First-principles data

K3Sb2Cl9 [P-3m1]
functional: r2SCAN+rVV10
E_f: -1.59 eV atom⁻¹

K2Cu2MnCl6 [C2/m]
functional: HSE06
calculated band gap: 3.63 eV